Computed values

We ran DFT-LDA on ordered Sc0.5In0.25Al0.25N (R-3m, #166) (+1.5% (0001) biaxial strain, out-of-plane dimension fixed) and found that its calculated band gap E_g is 1.24 eV.
When Pd3In (Pm-3m) (+2% uniaxial strain along [001]) is calculated with mBEEF, the calculated band gap E_g is 0.00 eV.